DFT results

Zn$_6$TeS$_5$ (space group P31m) was studied in OFR2 (remark: doubtful: it includes the strain energy of another functional's geometry), where its ΔE$_{mix}$ vs. P63mc ZnTe and P63mc ZnS equals 23.89 meV atom⁻¹.

Within OFR2, Zn6Te5S (space group P31m) (remark: doubtful: it includes the strain energy of another functional's geometry) is found to have a ΔE$_{mix}$ vs. P63mc ZnTe and P63mc ZnS of 20.14 meV atom⁻¹.

Within OFR2, Zn$_3$TeS$_2$ (space group Cmc2$_1$) (remark: doubtful: it includes the strain energy of another functional's geometry) is found to have a ΔE$_{mix}$ vs. P63mc ZnTe and P63mc ZnS of 28.58 meV atom⁻¹.